DFT results

According to r²SCAN, Y3Rh2AgIn3 (P-62m) has a Drude plasma frequency in the a direction of 3.5 eV and a plasma frequency ω_p along c of 5.3 eV.